Calculated properties

1. the aqueous cleavage of the Si-C bond of Si(OH)2F-CH2SiH3 (a cluster model of SiC or SiCO) by NH2O⁻, 3 further explicit waters, etchant at 1 mol/L, an alternative to the lowest path found, associative path: LC-ωPBE-D3(BJ)/SMD//B3LYP-D4 (remark: this method missed its lab check) Gibbs energy barrier at 25 °C (largest rise from the reactants or any minimum reached first) 155.7 kJ/mol
2. reaction of the silicon oxynitride model cluster Si(OSiH3)2(NH2)-NHSiH3 with aqueous H2PO4⁻ to break the Si–N bond, microsolvated by 3 extra waters, 1 mol/L etchant, associative route: ωB97M-V/C-PCM//B3LYP-D4 (remark: this method missed its lab check; probably overstates the barrier, as another protonated group would leave first; ωB97M-V's Si-N barriers are far below those from measured etch rates) Gibbs energy barrier at 25 °C (largest rise from the reactants or any minimum reached first) 46.5 kJ/mol, log10 of the Eyring rate per bond in s⁻¹ (25 °C, 1 mol/L of etchant) 4.7
3. aqueous SiH3-H + H2O reaction (Si–H cleavage assisted by NH3), microsolvated by 3 extra waters, 1 mol/L etchant, associative route: DLPNO-CCSD(T)/CBS//B3LYP-D4 plus ωB97M-V/SMD solvation (remark: this method missed its lab check; rough, as its top isn't a saddle) Gibbs energy barrier at 25 °C (largest rise from the reactants or any minimum reached first) 109.7 kJ/mol, log10 of the Eyring rate per bond in s⁻¹ (25 °C, 1 mol/L of etchant) -6.4
4. HF-driven Si-O bond rupture in SiF-O at a corner of the triangular prism Si6O9, along the edge between its two triangles, with H on the other corners, in water (cluster model of SiO2), microsolvated by 3 extra waters, 1 mol/L etchant, associative route: ωB97M-V/C-PCM//B3LYP-D4 (remark: this method missed its lab check) Gibbs energy barrier at 25 °C (largest rise from the reactants or any minimum reached first) 66.5 kJ/mol, log10 of the Eyring rate per bond in s⁻¹ (25 °C, 1 mol/L of etchant) 1.1
5. oxidation by aqueous H2O2 of the Ge–H bond in SiGe modeled as a Ge(SiH3)(OH)2–H cluster, 1 M etchant plus 3 more explicit water molecules, one-step oxidation channel, not the lowest channel identified: ωB97M-V/C-PCM//B3LYP-D4 (remark: this method missed its lab check; probably too high, as this functional overestimates saddles with a long O-O bond; ωB97M-V's barriers for Ge and SiGe are far above those from measured etch rates) Gibbs energy barrier at 25 °C (largest rise from the reactants or any minimum reached first) 159.2 kJ/mol
6. wet-etch step in which aqueous H2O2 breaks the In-O bond of the In2O3 cluster model InCl2(H2O)-OIn(OH)2(H2O) while keeping its own O-O bond, pathway with the entering group first bound to the metal, at 1 M etchant with 3 more explicit waters: r2SCAN-D4/SMD//B3LYP-D4 (remark: this method missed its lab check; the metal has fewer neighbors than in many solids, so may react far more easily than its film; the metal may hold too few waters; ωB97M-V's barriers on metals are below measured ones; forms with a further bridge, which can be much lower, were left out) Gibbs energy barrier at 25 °C (largest rise from the reactants or any minimum reached first) 33.5 kJ/mol, log10 of the Eyring rate per bond in s⁻¹ (25 °C, 1 mol/L of etchant) 6.9
7. SiH(OH)2-H + CH3CO3H reaction (Si–H oxidation, aqueous), multistep oxidation in 1 M etchant with 3 extra explicit solvent waters: ωB97M-V/C-PCM//B3LYP-D4 (remark: this method missed its lab check) Gibbs energy barrier at 25 °C (largest rise from the reactants or any minimum reached first) 106.3 kJ/mol, log10 of the Eyring rate per bond in s⁻¹ (25 °C, 1 mol/L of etchant) -5.8
8. Si-H cleavage reaction between the F⁻ anion and silicon in aqueous media (cluster model: Si(SiH3)3-H), microsolvated by 2 extra waters, 1 mol/L etchant, associative route: r2SCAN-D4/SMD//B3LYP-D4 (remark: this method missed its lab check) Gibbs energy barrier at 25 °C (largest rise from the reactants or any minimum reached first) 92.0 kJ/mol, log10 of the Eyring rate per bond in s⁻¹ (25 °C, 1 mol/L of etchant) -3.3
9. OH⁻/N(CH3)4⁺-driven aqueous cleavage of the Si-N bond in the SiO_xN_y model cluster Si(OSiH3)(NH2)2-NHSiH3, associative alternative to the most favorable pathway found, 1 M etchant as a preformed complex, 3 added explicit waters: PBE0-D3(BJ)/SMD//B3LYP-D4 (remark: this method missed its lab check; ωB97M-V's Si-N barriers are far below those from measured etch rates) Gibbs energy barrier at 25 °C (largest rise from the reactants or any minimum reached first) 52.5 kJ/mol
10. aqueous cleavage of the Ge-O bond in Ge(GeH3)3-OGeH3 (cluster model of germanium's native oxide) by H3PO4, microsolvated by 3 extra waters, 1 mol/L etchant, direct reaction without forming an adduct, not the most favorable path found: r2SCAN-D4/SMD//B3LYP-D4 (remark: this method missed its lab check) Gibbs energy barrier at 25 °C (largest rise from the reactants or any minimum reached first) 61.8 kJ/mol
11. aqueous cleavage of the Si-H bond of Si-H on the dimer of a nine-atom cage cut from Si(100) and capped with H (a cluster model of silicon) by NH2O⁻, 1 M etchant plus 3 more explicit water molecules, associative channel, second alternative to the lowest channel identified: r2SCAN-D4/SMD//B3LYP-D4 (remark: this method missed its lab check; rough, as a constrained structure stands in for a saddle) Gibbs energy barrier at 25 °C (largest rise from the reactants or any minimum reached first) 77.0 kJ/mol
12. neutral Al–N bond hydrolysis in Al(OH)F(H2O)–NHAl(OH)2(H2O) (AlN cluster model) in water, 3 extra explicit H2O, pure water, hydrolysis reaction: ωB97M-V/C-PCM//B3LYP-D4 (remark: this method missed its lab check; the metal has fewer neighbors than in many solids, so may react far more easily than its film; the metal may hold too few waters; ωB97M-V's barriers on metals are below measured ones; forms with a further bridge, which can be much lower, were left out) Gibbs energy barrier at 25 °C (largest rise from the reactants or any minimum reached first) 50.0 kJ/mol, log10 of the Eyring rate per bond in s⁻¹ (25 °C, in pure water) 4.0